Computed values

Q: What does r2SCAN-D4//ωB97X-D3(BJ) give for the gas-phase dissociative ionization e⁻ + MgHEt → MgH + C2H5⁺ + 2 e⁻ (remark: not checked against measurements)?
A: The thermodynamic energy threshold E$_{thr}$ at 0 K is 10.37 eV.

Q: What does harmonic transition-state theory on optB88-vdW//rev-vdW-DF2 give for the reaction CH3* → CH2* + H* on Ir(111) precovered with 7.8 CH3 per nm² (1.03 nm² cell) (remark: the same calculation in rev-vdW-DF2 missed its lab check on clean surfaces' barriers)?
A: The log10 of the forward rate constant in s⁻¹ at 200 °C is 10.4, the log10 of the forward rate constant in s⁻¹ at 300 °C is 10.9 and the log10 of the forward rate constant in s⁻¹ at 400 °C is 11.3.

Task: estimate the r2SCAN+rVV10 result for a 180° ferroelectric domain wall lying in the (31$\bar{4}$0) plane of wurtzite SiC (IDB*-type boundary kinked every 3½ cells, advancing by displacement of its kinks, biaxially strained by +4% in the plane normal to the polar axis) (remark: not checked against measurements).
Answer: γ$_{DW}$ 430.2 mJ/m², activation energy per unit area for moving the entire domain wall one step 239.6 mJ/m², field for barrierless sideways motion of the domain wall as a whole at T = 0 K 33 MV/cm and polarization difference across the domain wall 353.5 μC/cm²

Q: What does RPBE ΔSCF on r2SCAN+rVV10 geometries give for an F atom (bonded to C; one of 3 alike) of intact adsorbed CF3 on bare Cu(111) surface (adsorbate coverage of 1.14 per nm²) (remark: its lab check passed, but had no case like this)?
A: The F 1s core-electron binding energy (CEBE) from E$_{F}$ on a scale anchored to one measured line is 685.87 eV.

Task: estimate the r2SCAN-D4//ωB97X-D3(BJ) result for the gas-phase dissociative ionization e⁻ + AlH(NMe2)2 → AlH(NMe2)⁺ + NMe2 + 2 e⁻ (remark: not checked against measurements).
Answer: thermodynamic energy threshold E$_{thr}$ at 0 K 10.41 eV

Task: estimate the CCSD(T)//PBE0-D3(BJ) result for the gas-phase reaction TaCl2(NH2)3 → TaCl(NH2)3 + Cl.
Answer: DH_298 (bond dissociation enthalpy) 413.4 kJ mol⁻¹

Q: What does scalar-relativistic r2SCAN give for an isolated pair of neutral Ti and As atoms (lowest electronic state found)?
A: The highest occupied molecular orbital (HOMO) energy at r = 2 Å is -4.49 eV.

Task: estimate the ωB97M-V//ωB97X-D3(BJ) result for gaseous Hf(OH)3⁻ (anion of: trihydroxohafnium).
Answer: spin degeneracy of the electronic ground state 1

Q: What does ωB97M-V//ωB97X-D3(BJ) give for gaseous IrF(NH2) (name: amidofluoroiridium) (remark: a ground state's spin is unsure)?
A: The E(cation//cation) − E(cation//neutral) is -0.05 eV.

Q: What does HSE06 on r2SCAN geometries give for an O atom (bonded to 2 In and 1 Zn at 1.89 to 2.17 Å) in amorphous In-Ga-Zn-O (In:Ga:Zn = 3:1:2) (quenched structure 2, no defects) (remark: such values missed their lab check; a learned potential made the glass)?
A: The C_Q (e²qQ/h) of ¹⁷O is 5.19 MHz.

Task: estimate the r2SCAN+rVV10 result for the reaction O-H* + MoOF4 → O-MoOF3* + HF at a full inhibitor layer of acetylacetone (enol) (bound by Hacac + OH* → C5H7O2* + H2O; 3.6 per nm²), less one molecule per cell, on amorphous Al$_{2}$O$_{3}$ with 7.2 OH/nm² (surface cell area 1.11 nm²) (remark: not checked against measurements; one patch of a glass that a learned potential made; the slab has a lower form; the top may be a constrained point on the way into the layer).
Answer: E$_{TS}$ relative to the separated reactants -0.57 eV and ΔE‡ shift of the TS level by the inhibitor (inhibited − uninhibited, best site on each) 0.75 eV

Q: What does detailed balance with unit sticking on rev-vdW-DF2 give for MoF$_{6}$/Mo$_{3}$Si(110) (Si-terminated) (remark: this method missed its lab check on binding energies)?
A: The log10(k$_{des}$/s⁻¹) at 200 °C is -5.2, the log10(k$_{des}$/s⁻¹) at 300 °C is -1.6 and the log10(k$_{des}$/s⁻¹) at 400 °C is 0.8.

Task: estimate the PBEsol ΔSCF on HSE06 geometries result for a Ge atom (bonded to 4 O at 1.75 to 1.76 Å; 4.2 Å into the amorphous GeO2 from the interface) in a stack of nitrided GeO2 on Ge(001) (remark: atoms' shifts narrowly missed their lab check; one small model of the interface; a final state kept from drawing electrons into an empty level; includes this model's interface dipole).
Answer: Ge 2p binding energy shift relative to the average inside the Ge layer 2.23 eV, Ge 2p binding-energy shift in the initial-state approximation, referenced to the mean line inside the germanium 0.42 eV and final-state part of the Ge 2p CLS (vs. Ge interior mean) 1.81 eV

Q: What does r2SCAN ΔSCF on r2SCAN+rVV10 geometries give for a surface Zn atom (bonded to H and 3 O; 1.1 Å below the adsorbate-free surface's top heavy atom) beside intact adsorbed SiH2I2 on clean amorphous InGaZnO$_{4}$ (adsorbate coverage of 0.86 per nm²) (remark: its lab check passed, but had no case like this; one small patch, and a learned potential made the glass; its calibration, in a metal, may not carry over; at best metastable, as a reacted form is lower)?
A: The Zn 2p3/2 core ionization energy (relative to the vacuum level of the surface with no adsorbate, calibrated using one experimental peak) is 1028.43 eV.

Q: What does r2SCAN+rVV10 give for the reaction [C2H5O]* + HfCl4 → Cl* + [C2H5O]HfCl3 at a full inhibitor layer of ethanol (bound by EtOH → C2H5O* + ½ H2; 5.4 per nm²), less one molecule per cell, on pristine Co(0001) (surface cell area 1.47 nm²) (remark: the reference layer relaxed to a lower form)?
A: The atoms-in-molecules (AIM) charge of the reacting Co atom at the transition state is 0.30 e, the atoms-in-molecules (AIM) charge of the reacting O atom at the transition state is -1.14 e, the atoms-in-molecules (AIM) charge of the reacting Hf atom at the transition state is 2.35 e and the atoms-in-molecules (AIM) charge of the reacting Cl atom at the transition state is -0.66 e.

Q: What does a collision-limit estimate on CCSD(T)//PBE0-D3(BJ) give for the gas-phase reaction Hf(vinyl)Cl3 → HfCl3 + vinyl (remark: not checked against measurements)?
A: The log₁₀ of the upper-bound high-pressure-limit rate coefficient in s⁻¹ at 200 °C is -20.7, the log₁₀ of the upper-bound high-pressure-limit rate coefficient in s⁻¹ at 300 °C is -13.9 and the log₁₀ of the upper-bound high-pressure-limit rate coefficient in s⁻¹ at 400 °C is -9.1.

Task: estimate the DLPNO-CCSD(T)/CBS//B3LYP-D4 plus ωB97M-V/SMD solvation result for the aqueous cleavage of the Si-O bond of Si(OSiH3)F2-OSiH3 (a cluster model of SiO2) by HF with H3O⁺ (3 further explicit waters, etchant at 1 mol/L, its parts already together, associative path) (remark: this method missed its lab check).
Answer: ΔG‡ at 25 °C (maximum rise in G from the reactants or any prior minimum) 59.3 kJ mol⁻¹ and log10 of the pseudo-first-order Eyring rate constant per bond in s⁻¹ at 25 °C and 1 mol/L preassociated etchant 2.4

Q: What does HSE give for Bi adatom on a freestanding 2H-MoS$_{2}$ monolayer (remark: such sites, shapes and spins missed their lab check)?
A: The distance from Bi to the nearest S atom, charge state q = -1 is 2.42 angstrom, the elevation of the bismuth atom above the sheet's outer plane of atoms with charge -1 is 2.45 angstrom and the Bi Bader charge, charge state -1 is 0.06 e.

Task: estimate the ωB97M-V/SMD//B3LYP-D4 result for the aqueous cleavage of the Si-Ge bond of SiH2(OH)-GeH3 (a cluster model of SiGe) by OH⁻ (3 further explicit waters, etchant at 1 mol/L, associative path) (remark: this method missed its lab check; the change with temperature is unreliable; ωB97M-V's barriers for Ge and SiGe are far above those from measured etch rates).
Answer: ΔG‡ at 80 °C (maximum rise in G from the reactants or any prior minimum) 61.9 kJ mol⁻¹ and log10 of the pseudo-first-order Eyring rate constant per bond in s⁻¹ at 80 °C and 1 mol/L etchant 3.7

Q: What does transition-state theory on r2SCAN+rVV10 give for tricarbonyl(trimethylenemethane)ruthenium adsorbed on Si$_{3}$N$_{4}$ (amorphous, 4.3 F and 4.3 NH per nm² of surface) (surface cell area 1.16 nm², p = 10 Pa) (remark: not checked against measurements; one patch of a glass that a learned potential made; the slab has a lower form)?
A: The log10 of the equilibrium fractional coverage by the intact molecule at 250 °C, ignoring reactions is -7.5.

Q: What does HSE give for the N-for-O substitution in amorphous In-Ga oxide with 1 In to every 2 Ga (E$_{F}$ = E$_{C}$, relative to ½N$_{2}$ and ½O$_{2}$, O site with Ga neighbors at 1.88, 1.94, 2.03 and 2.07 Å in the pristine host) (remark: a learned potential made the glass; not checked against measurements, and a related check on crystals missed; one site in one model)?
A: The formation energy at charge +1 is 6.04 eV and the formation energy at charge -1 is 3.95 eV.

Q: What does r2SCAN with half a core hole give for an O atom (of a hydroxyl; neighbours In at 2.21 Å (which has 6 O), In at 2.32 Å (6 O), In at 2.34 Å (5 O); H at 0.993 Å; 0.99 Å from the defect) at interstitial H (charge +1; as a hydroxyl; nearest metals In at 2.5 Å, Ga at 2.7 Å, In at 2.7 Å, In at 2.9 Å and Ga at 2.9 Å) in amorphous In-Ga-Zn-O (In:Ga:Zn = 2:1:2) (1 eV smearing, energy calibration from the experimental ZnO peak position) (remark: not checked against measurements; a learned potential made the glass)?
A: The O K-edge absorption cross section at the 1st of 2 peaks is 0.88 Mb and the X-ray absorption cross-section σ at the 2nd of 2 O K-edge peaks is 1.43 Mb.

Q: What does GGA-PBEsol give for wurtzite-type AlN with boron substituted on 8.33% of the cation sites ((0001) film, +1% biaxial strain, one Al$_{44}$B$_{4}$N$_{48}$ SQS) (remark: not checked against measurements)?
A: The open-circuit longitudinal sound velocity along the c axis is 10.72 km s⁻¹.

Q: What does GGA-PBEsol give for Sc2Pt (Pnma) (r2SCAN structure, axes b < a < c)?
A: The specific Sharvin conductance, (001) plane is 0.371 ×10¹⁵ S/m², the specific Sharvin conductance, (100) plane is 0.266 ×10¹⁵ S/m², the specific Sharvin conductance, (010) plane is 0.436 ×10¹⁵ S/m², the specific Sharvin conductance, (110) plane is 0.394 ×10¹⁵ S/m², the specific Sharvin conductance, (101) plane is 0.314 ×10¹⁵ S/m² and the specific Sharvin conductance, (011) plane is 0.418 ×10¹⁵ S/m².

Task: estimate the B2GP-PLYP-D3(BJ)//ωB97X-D3(BJ) result for gas-phase InBr$_{3}$ fragmenting into InBr$_{2}$ and atomic bromine (remark: not checked against measurements).
Answer: BDE(0 K) 3.11 eV

Task: estimate the r²SCAN result for vacancy-assisted Si migration in Ta$_{2}$N (tantalum heminitride) (P$\bar{3}$1m) (Ta-site species + V_Ta pair, chemical-potential range cut off by elemental precipitation or spontaneous vacancies, stability against other compounds not imposed) (remark: this method missed its lab check; diffusion in real samples may be far faster).
Answer: activation energy for diffusion including vacancy formation in the tantalum-rich limit 4.94 eV and activation energy for diffusion including vacancy formation in the nitrogen-rich limit 3.40 eV

Q: What does HSE give for a threefold-coordinated Ga atom with one dangling bond and three N neighbours, near the interface between Si$_{3}$N$_{4}$ and the polar faces of Al$_{0.25}$Ga$_{0.75}$N (0.6 Å into the Al0.25Ga0.75N from interface 1, the metal face, (0001), of Al0.25Ga0.75N against Si3N4, total charge 0, reaction: Ga-H + H′2 → Ga-H′ + HH′) (remark: one path at one site in one model; the bonds that change differ from those named; not checked against measurements)?
A: The barrier for the forward reaction is 0.91 eV, the reverse reaction barrier is 0.91 eV and the total-energy change from initial to final state is 0.00 eV.

Q: What does LDA on r2SCAN+rVV10 geometries give for the ZrB$_{2}$/o-ZrO$_{2}$/ZrB$_{2}$ stack in short circuit ((001)-oriented Pca2_1 film, B-terminated (0001) electrodes) (8 cation layers, mismatch taken up by straining the AlB$_{2}$-type ZrB$_{2}$, abrupt interfaces, no domain walls, P = 0 taken at cubic fluorite) (remark: the same calculation in HSE06 missed its lab check)?
A: The n-type Schottky barrier with polarisation pointing away from the interface is 1.42 eV, the n-type Schottky barrier with polarisation pointing towards the interface is 1.53 eV, the depth of the valence-band maximum below the electrode Fermi level (P away from the interface) is 2.43 eV and the p-type Schottky barrier with polarisation pointing towards the interface is 2.32 eV.

Q: What does scalar-relativistic LDA give for a free pair of neutral rubidium and palladium atoms (most stable electronic state found within the spin-unrestricted approach) (remark: unlike r2SCAN's)?
A: The N$_{α}$ − N$_{β}$ at R = 0.4 Å is 3.

Task: estimate the ωB97M-V//ωB97X-D3(BJ) result for the gas-phase ion-pair dissociation e⁻ + NHBr$_{2}$ → NHBr⁺ + Br⁻ + e⁻ (remark: not checked against measurements; a ground state's spin is unsure).
Answer: thermodynamic energy threshold E$_{thr}$ at 0 K 8.51 eV

Q: What does a collision-limit estimate on ωB97M-V//PBE0-D3(BJ) give for the gas-phase reaction AlH2(NiPr2) → AlH2 + NiPr2 (remark: not checked against measurements)?
A: The log₁₀ of the upper-bound high-pressure-limit rate coefficient in s⁻¹ at 200 °C is -24.5, the log₁₀ of the upper-bound high-pressure-limit rate coefficient in s⁻¹ at 300 °C is -16.9 and the log₁₀ of the upper-bound high-pressure-limit rate coefficient in s⁻¹ at 400 °C is -11.6.

Q: What does DD-PBE0 on HSE06 geometries give for an As–vacancy defect pair ($\mathrm{As_{N}}$–$\mathrm{V_{N}}$) in wurtzite gallium mononitride (q = 0, S = 1/2, approximate Cs symmetry)?
A: The total net spin on arsenic atoms is 0.00 electrons, the total net spin on gallium atoms is 0.63 electrons and the total net spin on nitrogen atoms is 0.37 electrons.